| formula | symmetry | case | method | formation energy per atom [eV per atom] |
|---|---|---|---|---|
| tetragonal ZrSiTe | P4/nmm | - | r2SCAN+rVV10 | -0.92 |
| trigonal In$_{2}$Y$_{2}$Se$_{5}$ | P$\bar{3}$m1 | - | r2SCAN+rVV10 | -1.38 |
| rhombohedral Ho$_{4}$BS$_{3}$ | R$\bar{3}$m | - | LDA | -1.67 |
| tetragonal MnTlCsCl$_{4}$ | P4/nmm | - | r2SCAN+U+rVV10 | -1.72 |
| monoclinic NbO$_{5}$As | Cc | - | r²SCAN | -2.11 |
| tetragonal Th$_{2}$SiS | I4$_{1}$/amd | - | r²SCAN | -1.45 |
| tetragonal Ga$_{5}$Na$_{2}$Ge$_{3}$ | P$\bar{4}$m2 | - | r²SCAN | -0.09 |
| orthorhombic NiSmSi$_{3}$ | Cmmm | - | r²SCAN | -0.70 |
| orthorhombic AlLa$_{3}$S$_{6}$ | Cmc2$_{1}$ | - | HSE06 | -2.17 |
| In2AgAsTe2 | I-4m2 | - | HSE06+D3 | -0.28 |
| rhombohedral Ti$_{2}$PTe$_{2}$ | R$\bar{3}$m | - | r2SCAN+rVV10 | -1.04 |
| monoclinic RuSc$_{5}$ | C2/m | - | r²SCAN | -0.22 |
| Al2CuAgTe4 | I-4 | - | HSE06 | -0.50 |
| orthorhombic Co$_{3}$Mn$_{2}$Si | Cmmm | - | r²SCAN | -0.33 |
| rhombohedral Sr$_{4}$TeSe$_{3}$ | R3m | - | r2SCAN+rVV10 | -1.91 |
| hexagonal FeMo$_{4}$Hf$_{9}$ | P6$_{3}$/mmc | - | r²SCAN | -0.09 |
| monoclinic CdCu$_{2}$SiSe$_{2}$S$_{2}$ | C2 | - | HSE06 | -0.59 |
| Mn8Ir | I4/mmm | - | r²SCAN | -0.14 |
| tetragonal FeLaSi | P4/nmm | - | r2SCAN+rVV10 | -0.48 |
| LaPdSiH | Imm2 | no spin | r²SCAN | -0.79 |
| GaS2 | P-1 | - | HSE06 | -0.55 |
| FeCo3Ge | Cmcm | - | r2SCAN+rVV10 | -0.14 |
| monoclinic NdNa$_{2}$P$_{5}$O$_{15}$ | Cc | - | r²SCAN | -2.56 |
| cubic IrNiP | F$\bar{4}$3m | - | r²SCAN | -0.51 |